Calculations on Sc<sub>3</sub>MnAl<sub>3</sub>Si<sub>2</sub> (P-62m) with DFT-PBEsol (remark: not the ground state) yield a volume of 16.5 Å³ per atom.
Calculations on Fe<sub>4</sub>CoPd<sub>2</sub>Ni (P4/mmm) with DFT-PBEsol yield a density of states within about 0.4 eV of the Fermi level of 0.957 states/eV per atom, a spin polarisation near the Fermi level of -42.63 % and a largest spin moment on one atom of 2.753 μB.